| compound | space group | system | functional | remark | result |
|---|---|---|---|---|---|
| rutile SnO$_2$ | P4$_2$/mnm | missing oxygen atom adjacent to substitutional nitrogen on the oxygen site, charge +2, spin 1/2, about C2v symmetry, nucleus: Sn with 4 O at 1.96 to 2.04 Å and 1 N at 2.07 Å, 2.07 Å from the atom with the most spin, mean of 2 alike | DD-PBE0 on HSE06 geometries | - | net spin within the atom's Voronoi cell -0.011 electrons |
| bare W(110) versus amorphous Si3N4 with 4.3 NH2 and 4.3 NH per nm² | - | initial uptake of AlCl3 after the inhibitor (dimethylamino)trimethylsilane (100 Pa; a layer with a one-molecule gap in each cell wherever it stays), precursor at 10 Pa | transition-state theory on r2SCAN+rVV10 (no better than guessing on published processes) | this method missed its lab check on sticking probabilities; first steps on ideal surfaces, not a film's selectivity; one patch of a glass that a learned potential made; the slab has a lower form; this approach missed its lab check on selectivity; uptake on Si3N4 may be too high; uptake on W(110) may be too high | log10 of the ratio of the uptake rate on W(110) to that on Si$_3$N$_4$ at 150 °C 0.0; log10 of the ratio of the uptake rate on W(110) to that on Si$_3$N$_4$ at 250 °C 0.0; log10 of the ratio of the uptake rate on W(110) to that on Si$_3$N$_4$ at 350 °C 0.0 |
| (001) face of silicon (2×1 structure, rest of the surface covered with H) | - | band of the Si-C stretch of CH bonded to C and Si (mixed with the motion of the slab's own bonds; 2 modes per cell) at the reacting site after the step C2H2(g) → C2H2* (at the two atoms of one dimer (bare Si and bare Si)), 2.4 nm² cell | r2SCAN+rVV10 | not checked against measurements; this method's intensities are noisy on Si and Ge, and weak ones by twofold or more; the product may have lower forms | infrared band strength per cell for out-of-plane polarisation 4.9 km/mol |
| an isolated pair of neutral He and Ar atoms | - | lowest electronic state found, spin-unrestricted | scalar-relativistic r2SCAN | - | ⟨S²⟩ at 0.6 Å 0.00; ⟨S²⟩ at 0.7 Å 0.04; ⟨S²⟩ at 0.8 Å 0.45; ⟨S²⟩ at 0.9 Å 0.20; ⟨S²⟩ at 1 Å 0.00; ⟨S²⟩ at 1.1 Å 0.00 |
| amorphous Si3N4 with 4.3 NH2 and 4.3 NH per nm² | - | reaction N-H* + MoO2Cl2 → N-MoO2Cl* + HCl at a full inhibitor layer of benzoic acid (bound by PhCOOH + NH2* → C7H5O2* + NH3; 4.3 per nm²), 1.16 nm² cell | HSE06-D3(BJ)//r2SCAN+rVV10 | not checked against measurements; its edge-sharing tetrahedra may be unusually reactive; one patch of a glass that a learned potential made; the slab has a lower form | reaction energy to the fully separated products, referenced to the separated reactants 1.44 eV |
| dangling bond on an O atom bonded to two Hf, near the interface between amorphous HfO$_2$ and 1L MoS$_2$ | - | 1.2 Å into the amorphous HfO2 from interface 1 | r2SCAN+rVV10 | one site in one model; shallow levels aren't counted | stable net charge for a Fermi energy anywhere between the band edges of the MoS$_2$ monolayer -1 e |
| the reaction CHOH* → CH* + OH* on Rh(211) | - | - | harmonic transition-state theory on r2SCAN+rVV10//rev-vdW-DF2 | the same calculation in rev-vdW-DF2 missed its lab check on barriers; the slab's lower magnetic state isn't used | log10 of the forward rate coefficient in s⁻¹ at 200 °C 3.3; log10 of the forward rate coefficient in s⁻¹ at 300 °C 5.0; log10 of the forward rate coefficient in s⁻¹ at 400 °C 6.1; log10 of the site-normalized backward rate constant in s⁻¹ at unit coverages, 300 °C -4.2 |
| a-SiO$_2$ (4.1 OH/nm²) | - | reaction [C2H5O]* + MoO2Cl2 → Cl* + [C2H5O]MoO2Cl at a full inhibitor layer of ethanol (bound by EtOH + OH* → C2H5O* + H2O; 3.4 per nm²), 1.45 nm² cell, gas at 10 Pa | transition-state theory on ωB97M-V//r2SCAN+rVV10 | not checked against measurements; an unconfirmed saddle; one patch of a glass that a learned potential made; the slab has a lower form; with estimated vibrations | activation energy for reaction out of the adsorbed state from the Arrhenius equation at 400 °C 1.06 eV; base-10 logarithm of the unimolecular rate constant from the adsorbed state in s⁻¹ at 400 °C 3.7; log10 of the reverse rate constant in s⁻¹ at 400 °C 10.0; decadic logarithm of the reaction probability per incident molecule at 400 °C -9.2 |
| Y adatom on free-standing graphene with a divacancy | - | - | r2SCAN+rVV10 | this method missed its lab check | maximum binding energy over all sites, relative to the free atom (positive = bound) 5.79 eV; ΔE$_{TS}$ for atom permeation, referenced to the gas-phase atom -3.48 eV; relative energy of the deepest site (zero: Y atom in its bulk) -1.46 eV; ΔE$_{TS}$ for passing through the sheet (ref. bulk Y) 0.86 eV; most favorable site energy, adatom on the perfect sheet as reference -4.05 eV; saddle-point energy for permeation through the sheet, relative to an adatom on the pristine sheet -1.73 eV |
| In1 N1 | P6$_3$mc | I$_1$ stacking fault on (0001), with 10×10²⁰ free electrons per cm³ | DFT (r2SCAN) | not checked against measurements | planar fault energy 35.2 mJ/m² |
| bixbyite In$_2$O$_3$ | Ia$\bar{3}$ | substitutional cobalt on the indium site, charge +1, spin 1/2, on the In site with 6 O at a mean 2.18 Å, about S6 symmetry, nucleus: In with 6 O at 2.14 to 2.23 Å, 6.35 Å from the atom with the most spin, mean of 6 alike | DD-PBE0 on HSE06 geometries | - | C$_Q$(¹¹⁵In) -104 MHz; net spin within the atom's Voronoi cell 0.000 electrons |
| WSi2 | I4/mmm | C11b structure, under a constant hydrostatic pressure of 8 GPa, in tension along [001], other stresses relaxed, stress and strain counted from the hydrostatic state | DFT (r2SCAN) | past the first instability in r2SCAN | W-Si bond length (most elongated bond of this type) under a tensile strain of 10% 2.866 Å; W-Si bond length (most elongated bond of this type) under a tensile strain of 12.5% 2.944 Å; W-Si bond length (most elongated bond of this type) under a tensile strain of 15% 3.029 Å; W-Si bond length (most elongated bond of this type) under a tensile strain of 17.5% 3.111 Å; W-Si bond length (most elongated bond of this type) under a tensile strain of 20% 3.201 Å; W-Si bond length (most elongated bond of this type) under a tensile strain of 22.5% 3.284 Å |